Calculated properties

Crystal, Symmetry, Case, Functional, Remark, Classical hole capture barrier at charge +2 from the configuration coordinate diagram [eV], "Nonradiative hole capture barrier in the Marcus approximation, charge state +2 before capture [eV]"
monoclinic hafnium oxide, P2_1/c, "V_O-Nb_Hf, on O bonded to 3 Hf at 2.08 Å on average, magnetization 0 μB per cell at charge +3 and 1 μB per cell at charge +2", DD-r2SCAN, "the pair isn't bound at some charges; the host also self-traps holes; such barriers missed their lab check, and real ones can be far lower", 1.46, 1.15